DFT results

Compound & Space group & Method & Result & experiment \\
\hline
In3AlP4 & #215 & the study of doping limits (r2SCAN, against HSE06's band edges) & n-type pinning energy below the CBM -0.449 eV; VBM-referenced Fermi energy at the hole-doping limit -0.15 eV & - \\
chalcopyrite CuGaSe2 & - & r2SCAN+rVV10, without spin-orbit coupling, averaged at 300 K, over all directions & average hole effective mass 0.62 m₀ & hole mass 1.2 m_e \\
Pb2Ti3O8 & #12 & a search for hops corrected in HSE06 (with a learned potential, which alone relaxed some or all structures) & HSE06-calculated migration energy E_m of Cu_i along the easiest route 0.941 eV & - \\
K7Al2Sb5 & P21/m & r2SCAN+rVV10 & calculated band gap 1.07 eV & - \\